First-principles data

low-density amorphous InGaZnO4 (5.24 g/cm³), Zn atom (neighbours O at 1.88 and 2.19 Å; H at 1.68 Å; nearest metal Ga at 2.54 Å; 1.68 Å from the defect) at an O vacancy holding one H (charge 0; as H on metal; the missing O was bonded to 1 In and 2 Zn; nearest metals Zn at 1.9 Å, In at 2.4 Å, Zn at 2.9 Å, Ga at 3.1 Å and Ga at 3.4 Å)
functional: LAK on r²SCAN geometries
remark: a learned potential made the glass; the structure isn't a minimum in HSE06; this form is never the stable one in HSE06
s-like net spin within the atom's PAW radius: 0.077 electrons
α minus β p-electron population in the atom's PAW sphere: 0.085 electrons
d-orbital spin population in the atom's PAW sphere: 0.003 electrons

Si4O5N2 on Si(001), Si atom (bonded to 3 O at 1.62 to 1.68 Å and 1 N at 1.75 Å; 4.4 Å from the defect's centre; 2.8 Å into the amorphous Si4O5N2 from the interface) at interstitial H (charge +1; 4.9 Å into the amorphous Si4O5N2 from the interface) in a stack
functional: PBEsol ΔSCF on HSE06 geometries
remark: atoms' shifts narrowly missed their lab check; one small model of the interface; the frozen core made Si's shifts 12% too large in test molecules; includes this model's interface dipole
ΔBE(Si 2p) vs. the interior mean of defect-free Si: 4.25 eV
initial-state Si 2p CLS vs. the mean line of the defect-free Si interior: 2.46 eV
total minus initial-state Si 2p binding energy shift, both relative to the interior average of the defect-free Si: 1.79 eV

the reaction SiBr2CH3* → CH3* + SiBr2* on Si-terminated TiSi(210) (axes b < c < a)
functional: rev-vdW-DF2
remark: not checked against measurements
energy of reaction with all species adsorbed separately: 0.60 eV

asymmetric 54.0° grain boundary (-2 -11 8)/(-4 -1 2) (Σ63) in fluorite CoSi2
functional: PBEsol + Landauer transport
remark: the same calculation in r2SCAN missed its lab check on pure metals' clean boundaries; may depend on the cell's size; may not be converged
resistance–area product (RA): 2.09 fΩ m²
mean electron reflectivity seen from the (-2 -11 8) grain: 62.7 %
mean electron reflectivity seen from the (-4 -1 2) grain: 62.9 %
ballistic Landauer conductance per unit area: 0.3005 ×10¹⁵ S/m²

SiCl2_ads on ruthenium (0001)
functional: rev-vdW-DF2
remark: this method missed its lab check
adsorption energy E_ads (negative = bound): -3.36 eV
formation energy w.r.t. HCl(g) + SiH4(g) + H2(g): -3.55 eV

gas-phase silylation Pt(MeCp)(CH3)3 + SiH2Cl2 → Pt(SiHCl2)(MeCp)(CH3)2 + CH4
functional: ωB97X-D3(BJ)
Pt–C bond distance (reacting bond, first reactant): 2.05 Å
Mayer bond index for the Pt-C bond that reacts in the first reactant: 0.95
q(Pt) (Hirshfeld, reactant 1): 0.49 e
second reactant's reacting H–Si bond length: 1.47 Å
second-reactant Mayer bond order for the H–Si bond that undergoes reaction: 0.94

reaction 1/2 [RhCl(PF3)2]2(g) + 1/6 SiH4(g) → Rh(s) + 2 PF3(g) + 1/6 SiCl2(g) + 2/3 HCl(g)
functional: RPBE//rev-vdW-DF2
remark: this method missed its lab check, putting depositions too far uphill
electronic reaction energy ΔEr: 0.89 eV
reaction free energy at 200 °C with each gas at 1 bar: -0.90 eV
reaction free energy at 300 °C with each gas at 1 bar: -1.24 eV
reaction free energy at 400 °C with each gas at 1 bar: -1.57 eV

a-SiO2 with an OH site density of 4.1 sites/nm², tricarbonyl(trimethylenemethane)ruthenium adsorbed on a full inhibitor layer of butylphosphonic acid (bound by BuPO3H2 + OH* → PC4H10O3* + H2O; 3.4 per nm²), cell footprint 1.45 nm²
functional: transition-state theory on optB88-vdW//r²SCAN+rVV10
remark: not checked against measurements; one patch of a glass that a learned potential made; the slab has a lower form; with estimated vibrations
activation energy of non-dissociative desorption at 250 °C (Arrhenius): 0.75 eV
log10 of the rate coefficient for molecular desorption in s⁻¹ at 150 °C: 8.6
log10 of the rate coefficient for molecular desorption in s⁻¹ at 250 °C: 10.3
log10 of the rate coefficient for molecular desorption in s⁻¹ at 350 °C: 11.5

hydrogen-terminated germanium (111) with one Ge-H bond per top-layer atom, etch step (*Ge)3GeF + F2(g) → (*Ge)2GeF2 + *GeF (F2 breaking the Ge-Ge back bond), computational cell spanning 1.25 nm² in the surface plane
functional: rev-vdW-DF2//r²SCAN+rVV10
remark: not checked against measurements
relative energy of the product (separated reactants = 0): -5.40 eV

an isolated pair of neutral F and Ti atoms, lowest electronic state found, classical scattering by the repulsive part of the potential, by centre-of-mass energy
functional: scalar-relativistic MP2
remark: not checked against measurements
momentum-transfer cross section at 100 eV: 2.16 Å²
momentum-transfer cross section at 300 eV: 1.25 Å²
momentum-transfer cross section at 1000 eV: 0.615 Å²
momentum-transfer cross section at 3000 eV: 0.255 Å²

single Nb atom on unsupported graphene with one V_C point defect
functional: rev-vdW-DF2 on r²SCAN+rVV10 geometries
remark: not checked against measurements; leaving the opening costs more
through-sheet diffusion barrier from where the atom lands: 4.07 eV

bare TiN(100) surface, reaction Ru(EtCp)(dmpd) → Ru(dmpd)* + EtCp* (Ru(EtCp)(dmpd) = (2,4-dimethylpentadienyl)(ethylcyclopentadienyl)ruthenium) at a full inhibitor layer of trimethoxy(propyl)silane (bound by Si(nPr)(OMe)3 → SiC5H13O2* + CH3O*; 1.7 per nm²), cell footprint 1.78 nm²
functional: rev-vdW-DF2//r²SCAN+rVV10
remark: not checked against measurements; from a constrained structure, not a true saddle; its electronic state is in doubt
barrier height measured from the adsorbed state: 3.52 eV

intermediate in the aqueous cleavage of the Si-H bond of Si(GeH3)(SiH3)2-H (a cluster model of SiGe) by F⁻, 3 further explicit waters, etchant at 1 mol/L, associative path; at this point: adduct
functional: ωB97M-V/SMD//B3LYP-D4
Wiberg index of the scissile Si–H bond to the leaving group: 0.91
IAO-derived charge of the silicon center: 0.38 e
intrinsic atomic orbital (IAO) charge of the departing hydrogen: -0.14 e
Wiberg index of the Si–F bond just formed: 0.27

isolated neutral Si–Tl atom pair, different orbitals for different spins, lowest state found
functional: scalar-relativistic LDA
remark: unlike r2SCAN's
excess of α over β electrons at an interatomic distance of 2 Å: 1

zircon-type ZrSiO4, substitutional La impurity at the Zr site, ground-state structure at each charge state q
functional: DD-r²SCAN
remark: the supercell may bias an open shell's anisotropy; not checked against measurements
lowest of the three principal elastic dipole components, charge +1, Fermi level pinned to the VBM (positive = lattice dilation): 25.5 eV
intermediate principal component of the defect elastic dipole in charge state +1, Fermi energy at the valence-band maximum, positive for a defect that expands the host: 29.2 eV
largest principal value of the elastic dipole tensor in charge state +1 with the Fermi level at the VBM (positive for lattice expansion): 32.7 eV

one lead atom on free-standing monolayer 1H-MoSe2 with a vacancy of one molybdenum and all its six selenium neighbours
functional: rev-vdW-DF2 on r²SCAN+rVV10 geometries
remark: the same calculation in r2SCAN+rVV10 missed its lab check; the empty opening is metastable
adsorption energy at the most stable site, relative to the isolated atom (positive = bound): 6.25 eV